Computed values

crystal, space group, system, theory, remark, result, experiment
Ag5Cu4, Fmm2, -, PBEsol, without LO-TO splitting, highest Γ-point phonon frequency 203 cm-1, -
tetragonal Fr₄OCl₂, "I4/mmm, #139", -, HISS, -, computed smallest valence-to-conduction band gap at the same k-point 1.726 eV, -
monoclinic Ba₂SrNBi, "P2/m, #10", "Si_Bi, 1-in-6 replacement", PBEsol, doubtful, net spin magnetisation per cell 0.242 μ_B; maximum site-projected spin moment 0.111 μ_B, -
fcc metallic silver (311), -, d_slab = 4.9 Å, r²SCAN, -, work function 4.17 eV, Ag (Fm-3m): work function 4.26 eV (pure bulk)